Within RPBE-D3//r2SCAN+rVV10, octafluorocyclobutane adsorbed on a free monolayer of WSe2 (0.66 intact molecules per nm²) (remark: not checked against measurements) is found to have a binding energy to the surface (negative if bound) of -0.26 eV.
AlMe2Cl adsorbed on Si(100)-(2×1), with one NH2 and one H on each dimer, and every NH2 on the same side of the row (0.85 intact molecules per nm²) was studied in rev-vdW-DF2//r2SCAN+rVV10 (remark: not checked against measurements; counts from the monomer, though the vapour can be largely dimers), where its binding energy to the surface (negative if bound) equals -1.51 eV.